Computed values

| Compound | Space group | Theory | Remark | Direction-averaged hole mass m$_h$ (harmonic mean) [m_0] |
|---|---|---|---|---|
| C6H6Ga2F2O4 | P-1 | r²SCAN+D3(BJ) | doubtful | 1.895 |
| MgPb$_3$SnS$_5$ | R3m | r²SCAN | - | 0.190 |
| Ge$_2$H$_2$Cl$_4$ | P2$_1$/c | PBEsol+D3 | - | 1.652 |
| Ca$_2$Hf$_2$ZrO$_8$ | C2/m | GGA-PBEsol | doubtful | 2.117 |